crystal & case & theory & remark & overall E$_a$ (max. rise from any state to a later state, incl. desorption) [eV] \\
\hline
α-cristobalite SiO2(101) with 4.9 single silanols per nm² & reaction O-Al(iBu)2* → O-AlH(iBu)* + Me2C=CH2 (β-hydride elimination; following O-H* + Al(iBu)3 → O-Al(iBu)2* + isobutane; the grafted Al is bonded to one O and one OH of the surface), 1.63 nm² cell & HSE06-D3(BJ)//r2SCAN+rVV10 with a ωB97M-V cluster correction & not checked against measurements; a higher saddle may lie on the way; the path ends above the lowest product, and the step's own rise may be far lower & 2.05 \\